| Formula | Symmetry | Theory | Volume [Å³ per atom] |
|---|---|---|---|
| Al$_2$BLaO$_6$ | R32, rhombohedral | DFT-PBEsol | 10.0 |
| CeOS | F$\bar{4}$3m, cubic | DFT-PBE | 19.3 |